Compound & Symmetry & Functional & Remark & Enthalpy of mixing ΔH$_{mix}$ from the P42/mnm end members MgSe and ZnSe [meV atom⁻¹] \\
\hline
ordered Mg$_{0.5}$Zn$_{0.5}$Se & Pmn2$_1$ & HSE12s & doubtful: it includes the strain energy of another functional's geometry & 10.52 \\
MgZn3Se4 & Amm2 & HSE12s & doubtful: it includes the strain energy of another functional's geometry & 7.519 \\